Calculated properties

Compound & Space group & Functional & Result \\
\hline
K$_2$SF$_6$ & Fm$\bar{3}$m & PET-MAD-S 1.6 (machine-learned potential) & G$_{VRH}$ 11.70 GPa; polycrystalline Young's modulus (Hill) 30.01 GPa; elastic tensor component C$_{11}$ 36.74 GPa; elastic tensor component C$_{12}$ 16.14 GPa; elastic tensor component C$_{44}$ 12.74 GPa; isotropic Poisson ratio (VRH) 0.283 \\
cubic perovskite BaSiO$_3$ & Pm$\bar{3}$m & LDA & G$_{VRH}$ 147.3 GPa; polycrystalline Young's modulus (Hill) 360.5 GPa; elastic tensor component C$_{11}$ 317.2 GPa; elastic tensor component C$_{12}$ 167.6 GPa; elastic tensor component C$_{44}$ 231.3 GPa \\
ordered Mg$_{0.5}$Cd$_{0.5}$Se$_{0.5}$Te$_{0.5}$ & R3m & PET-OMat-S (machine-learned potential) & G$_{VRH}$ 13.82 GPa; polycrystalline Young's modulus (Hill) 37.02 GPa; elastic tensor component C$_{11}$ 61.69 GPa; elastic tensor component C$_{12}$ 29.53 GPa; elastic tensor component C$_{13}$ 24.85 GPa; elastic tensor component C$_{33}$ 63.45 GPa \\
HfNb$_2$C$_2$ & Immm & PET-MAD-S 1.6 (machine-learned potential) & G$_{VRH}$ 122.0 GPa; polycrystalline Young's modulus (Hill) 300.7 GPa; isotropic Poisson ratio (VRH) 0.233; polycrystalline longitudinal elastic wave velocity v$_l$ 6.107 km/s; shear sound speed (polycrystalline) 3.605 km/s; Debye temperature from elastic wave velocities 496.5 K \\
K$_2$AuSb & Cmcm & LDA & G$_{VRH}$ 9.91 GPa; polycrystalline Young's modulus (Hill) 26.03 GPa; isotropic Poisson ratio (VRH) 0.313; polycrystalline longitudinal elastic wave velocity v$_l$ 2.602 km/s; shear sound speed (polycrystalline) 1.358 km/s \\
La$_2$PdPtIn$_2$Ga$_4$ & C222 & MACE-MPA-0 (machine-learned potential) & G$_{VRH}$ 36.86 GPa; polycrystalline Young's modulus (Hill) 95.95 GPa; maximum zone-centre vibrational frequency of the computational cell 221.4 cm-1; energy relative to the composition-weighted average of LaPdInGa$_2$ and LaPtInGa$_2$ in their I$\bar{4}$m2 forms -0.701 meV atom⁻¹; isotropic Poisson ratio (VRH) 0.301; polycrystalline longitudinal elastic wave velocity v$_l$ 3.904 km/s \\
Zr$_2$TiSb & P4/mmm & SevenNet-l3i5 (machine-learned potential) & G$_{VRH}$ 20.46 GPa; polycrystalline Young's modulus (Hill) 57.80 GPa; elastic tensor component C$_{11}$ 127.6 GPa; elastic tensor component C$_{12}$ 97.01 GPa; elastic tensor component C$_{13}$ 105.8 GPa; elastic tensor component C$_{33}$ 124.0 GPa \\
ordered NbAs$_{0.75}$P$_{0.25}$ & C2 & LDA & G$_{VRH}$ 107.0 GPa; polycrystalline Young's modulus (Hill) 270.8 GPa; maximum zone-centre vibrational frequency of the computational cell 360.7 cm-1; energy relative to the composition-weighted average of NbAs and NbP in their I41md forms 9.886 meV atom⁻¹; isotropic Poisson ratio (VRH) 0.265; polycrystalline longitudinal elastic wave velocity v$_l$ 6.495 km/s \\
Sn6STe5 & P-3m1 & MACE-MPA-0 (machine-learned potential) & G$_{VRH}$ 20.33 GPa; polycrystalline Young's modulus (Hill) 52.14 GPa; elastic tensor component C$_{11}$ 65.90 GPa; elastic tensor component C$_{12}$ 23.86 GPa; elastic tensor component C$_{13}$ 31.42 GPa; elastic tensor component C$_{33}$ 54.46 GPa \\
LiFeF$_4$ & Cmmm & PBEsol & G$_{VRH}$ 31.31 GPa; polycrystalline Young's modulus (Hill) 79.52 GPa; largest local magnetic moment (spin contribution) 3.913 μ_B; isotropic Poisson ratio (VRH) 0.270; polycrystalline longitudinal elastic wave velocity v$_l$ 5.313 km/s; shear sound speed (polycrystalline) 2.983 km/s \\
Sc$_2$YN$_3$ & Pmmn & PET-OMAD-S (machine-learned potential) & G$_{VRH}$ 142.6 GPa; polycrystalline Young's modulus (Hill) 339.9 GPa; isotropic Poisson ratio (VRH) 0.191; polycrystalline longitudinal elastic wave velocity v$_l$ 8.638 km/s; shear sound speed (polycrystalline) 5.336 km/s; Debye temperature from elastic wave velocities 761.1 K \\
CdYAsSe & R3m & PET-OMat-S (machine-learned potential) & G$_{VRH}$ 7.15 GPa; polycrystalline Young's modulus (Hill) 20.27 GPa; elastic tensor component C$_{11}$ 50.54 GPa; elastic tensor component C$_{12}$ 33.85 GPa; elastic tensor component C$_{13}$ 35.26 GPa; elastic tensor component C$_{33}$ 65.02 GPa \\